La-Co-Zn-Bi compound La₂CoZnBi in P4/mmm, neutral Bi antisite on the Co site (BiCo), 30-atom simulation cell, with respect to the elemental phases by MACE-MPA-0 (machine-learned potential) -> defect formation energy 1.97 eV
ScGe (scandium monogermanide) in Pnma, neutral native Sc interstitial (Scᵢ), Sc-rich case, periodic cell with 32 atoms by HSE06 (remark: doubtful: it includes the strain energy of another functional's geometry) -> defect formation energy 5.15 eV
magnesium cadmium mercury telluride MgCd₂HgTe₄ in I4̄2m, neutral native Cd interstitial (Cdᵢ), 40-atom simulation cell, with respect to the elemental phases by WC (remark: doubtful: it includes the strain energy of another functional's geometry) -> defect formation energy 1.49 eV
strontium copper indium selenide SrCuInSe₃ in P2₁/m, neutral Cu-site vacancy (VCu), 24-atom simulation cell, with respect to the elemental phases by HSE06 (remark: doubtful: it includes the strain energy of another functional's geometry) -> defect formation energy 1.10 eV
calcium aluminum oxide Ca₂AlO₄ in I4/mmm, neutral Al-site vacancy (VAl), 35-atom simulation cell, with respect to the elemental phases by mBEEF (remark: doubtful: it includes the strain energy of another functional's geometry) -> defect formation energy 13.36 eV
Rh-Co-Pt compound RhCo₂Pt in P4/mmm, neutral Pt-site vacancy (VPt), 32-atom simulation cell, with respect to the elemental phases by PBEsol -> defect formation energy 2.56 eV
La3CrAl3Ge2 in P31m, neutral Ge vacancy, 27-atom cell, from the pure elements by AM05 (remark: doubtful: it includes the strain energy of another functional's geometry) -> defect formation energy 2.36 eV
Sc-Ni-Cu compound ScNi₄Cu in F4̄3m, neutral Sc-site vacancy (VSc), 24-atom simulation cell, with respect to the elemental phases by MS2 (remark: doubtful: it includes the strain energy of another functional's geometry) -> defect formation energy 5.33 eV
Li-Ba-Bi compound LiBaBi in P4/nmm, neutral Ba-site vacancy (VBa), 24-atom simulation cell, with respect to the elemental phases by r²SCAN+rVV10 (remark: doubtful) -> defect formation energy 3.64 eV
Hg₂Zn₅S₆Te in R3m, neutral S-site vacancy (VS) (site 5 of 6), 42-atom simulation cell, with respect to the elemental phases by r²SCAN+D3(BJ) (remark: doubtful: it includes the strain energy of another functional's geometry) -> defect formation energy 4.38 eV
In₃Se₂S in P3m1, neutral Se antisite on the S site (SeS) (site 2 of 2), 36-atom simulation cell, with respect to the elemental phases by r²SCAN+D3(BJ) -> defect formation energy 0.16 eV
Tl₂BiAsTe₄ in P2/m, neutral Tl-site vacancy (VTl) (site 1 of 2), 32-atom simulation cell, with respect to the elemental phases by MACE-MPA-0 (machine-learned potential) (remark: doubtful: the cell's symmetry or starting geometry may have kept it from a lower structure) -> defect formation energy 0.60 eV
In4GaAl3N8 in Cm, neutral N vacancy (site 6 of 8), 32-atom cell, from the pure elements by PBEsol -> defect formation energy 1.68 eV
RbK2H2F in I4/mmm, tetragonal, neutral Rb on the K site, pure-element reservoirs, 30-atom supercell by LDA (remark: doubtful: it includes the strain energy of another functional's geometry) -> defect formation energy -0.01 eV
In₃PAs₂ in P6₃mc, neutral F in an interstitial position (Fᵢ), 36-atom simulation cell, with respect to the elemental phases by HSE06 (remark: doubtful: it includes the strain energy of another functional's geometry) -> defect formation energy -1.74 eV
SrAg₂SeTe in P3m1, neutral Se antisite on the Ag site (SeAg) (next to 3 Ag, 3 Se and 1 Te), 30-atom simulation cell, with respect to the elemental phases by PBEsol -> defect formation energy 1.14 eV
In-Au-Cu-Bi compound InAuCuBi in P3m1, neutral C in an interstitial position (Cᵢ), 36-atom simulation cell, with respect to the elemental phases by HSE06 (remark: doubtful: it includes the strain energy of another functional's geometry) -> defect formation energy 4.40 eV
LiTaIrAl in F-43m, neutral Ir vacancy, 32-atom cell, from the pure elements by r2SCAN -> defect formation energy 6.56 eV
Ba-In-Ga-Sn compound Ba₂In₃Ga₄Sn in P4̄m2, neutral Ga-site vacancy (VGa) (site 3 of 3), 30-atom simulation cell, with respect to the elemental phases by PBEsol -> defect formation energy 0.61 eV
Ti₃NbC₂N₂ in Cmmm, neutral Ti-site vacancy (VTi) (next to 2 C and 4 N), 32-atom simulation cell, with respect to the elemental phases by LDA (remark: doubtful: it includes the strain energy of another functional's geometry) -> defect formation energy 4.98 eV
niobium vanadium boride NbVB in I4/mmm, neutral B-site vacancy (v_{B}), 30-atom simulation cell, with respect to the elemental phases by r2SCAN -> defect formation energy 3.49 eV
Zr2Ru3In in P4/mmm, neutral C interstitial, 24-atom cell, from the pure elements by optB88-vdW (remark: doubtful: it includes the strain energy of another functional's geometry) -> defect formation energy 1.21 eV
Hf-Pd-Cu compound HfPd₂Cu in P4/mmm, neutral Pd-site vacancy (VPd), 32-atom simulation cell, with respect to the elemental phases by r2SCAN -> defect formation energy 2.46 eV
zirconium molybdenum silicide Zr₂Mo₃Si₄ in P2₁/c, neutral Mo-site vacancy (VMo) (14-fold site), 36-atom simulation cell, with respect to the elemental phases by PET-MAD-S 1.6 (machine-learned potential) -> defect formation energy 2.33 eV
barium ytterbium rhenium oxide Ba₂YbReO₆ in Fm3̄m, neutral Yb-site vacancy (VYb), 40-atom simulation cell, with respect to the elemental phases by rev-vdW-DF2 (remark: doubtful: it includes the strain energy of another functional's geometry) -> defect formation energy 5.90 eV
barium calcium zinc telluride BaCaZnTe₃ in Cmcm, neutral Te-site vacancy (VTe) (5-fold site), 36-atom simulation cell, with respect to the elemental phases by PET-OMat-S+D3(BJ) (machine-learned potential) -> defect formation energy 2.55 eV
Ti-Mo-Al compound TiMo₆Al in C2/m, neutral Mo-site vacancy (VMo) (next to 2 Al, 4 Mo and 2 Ti), 24-atom simulation cell, with respect to the elemental phases by HSE06 (remark: doubtful: it includes the strain energy of another functional's geometry) -> defect formation energy 3.11 eV
Pb₄SSe₂Te in P2/m, neutral Te antisite on the Pb site (TePb) (next to 1 S, 3 Se and 2 Te), 32-atom simulation cell, with respect to the elemental phases by PBEsol -> defect formation energy 1.62 eV
sodium manganese tin selenide Na₂MnSnSe₄ in I4̄, neutral Sn-site vacancy (VSn), 32-atom simulation cell, with respect to the elemental phases by LDA (remark: doubtful: it includes the strain energy of another functional's geometry) -> defect formation energy 2.91 eV
W₂MoSe₂Te₄ in P3m1, neutral Mo-site vacancy (VMo), 36-atom simulation cell, with respect to the elemental phases by PET-OMAD-S (machine-learned potential) (remark: doubtful: it includes the strain energy of another functional's geometry) -> defect formation energy 2.64 eV
HfSe5 in Cmcm, neutral Se vacancy (6-fold site), 36-atom cell, Hf-rich by LDA (remark: doubtful: it includes the strain energy of another functional's geometry) -> defect formation energy 0.97 eV
Yb-Co-In compound YbCoIn₅ in P4/mmm, neutral In-site vacancy (VIn) (12-fold site), 28-atom simulation cell, with respect to the elemental phases by HSE06 (remark: doubtful: it includes the strain energy of another functional's geometry) -> defect formation energy 1.31 eV